## bare, unpassivated (001) surface of the C54 polymorph of TiSi2, Si atom (bonded to 2 H, and to 2 Si and Ti of the surface) of intact adsorbed SiH2, adsorption density 0.64 nm⁻²
r2SCAN+rVV10 results
remark: the thin slab distorts; the surface is metastable, as it has a lower form
Si-H bond length (min): 1.49 Å
maximum Si–H bond length: 1.65 Å
shortest bond length Si-Si (to the surface): 2.28 Å
longest bond length Si-Si (to the surface): 2.29 Å
Si–Ti bond length to the surface: 2.65 Å
perpendicular height above the outermost heavy atom of the adsorbate-free substrate: 1.6 Å

## bare (010)-oriented β-Ga2O3 surface, Si atom (in H8NSi3; bonded to 2 H and N, and to O of the surface) of reacted trisilylamine (split into H8NSi3 (on Ga and O) and H (on Ga)), adsorption density 0.73 nm⁻²
r2SCAN+rVV10 results
remark: the surface is metastable, as it has a lower form; other products may be lower
Si-H bond length (min): 1.47 Å
maximum Si–H bond length: 1.48 Å
silicon–nitrogen bond length: 1.82 Å
Si–O bond length to the surface: 1.64 Å
perpendicular height above the outermost heavy atom of the adsorbate-free substrate: 1.6 Å

## amorphous HfO2 with 6.7 OH groups/nm², Si atom (bonded to 3 H and N) of intact adsorbed SiH3(NEt2), adsorption density 0.84 nm⁻²
r2SCAN+rVV10 results
remark: one small patch, and a learned potential made the glass
Si-H bond length (min): 1.47 Å
maximum Si–H bond length: 1.49 Å
silicon–nitrogen bond length: 1.78 Å
perpendicular height above the outermost heavy atom of the adsorbate-free substrate: -0.9 Å

## hydroxylated α-Al2O3(0001), with 15.3 bridging OH per nm², Si atom (in SiH2; bonded to 2 H, and to 2 O of the surface) of the adsorbed product of the step O-H* + O-SiH3* → (O)2SiH2* + H2 (earlier: SiH3(NiPr2) binds at O-H and loses NiPr2 as HNiPr2), coverage 0.73 per nm²
r2SCAN+rVV10 results
remark: the product may have lower forms
Si-H bond length (min): 1.49 Å
maximum Si–H bond length: 1.50 Å
length of the shortest bond from silicon to surface oxygen: 1.63 Å
longest Si–O bond length to the surface: 1.64 Å
perpendicular height above the outermost heavy atom of the adsorbate-free substrate: 0.9 Å